DFT results

Compound & System & Method & Remark & Result \\
\hline
O vacancy with 2 La in place of 2 Hf beside it near the interface of amorphous HfO2 on monolayer MoS2 & within non-crystalline HfO$_2$, 1.1 Å from interface no. 1 & HSE06+D3(BJ) & one site in one model; the defect moves or rebonds away from this site; this method missed its lab check & A$_{iso}$(17O) of the atom with the highest spin population, q = +1 -110.3 MHz \\
Ru(0001) (clean) & band of the rock of CH3 bonded to C (2 modes per cell) at the reacting site before the step Et* + H* → C2H6 (earlier: C2H6 dissociates at a bond to H), lateral cell size 1.0 nm² & r2SCAN+rVV10 & not checked against measurements & out-of-plane IR intensity per cell 0.7 km/mol \\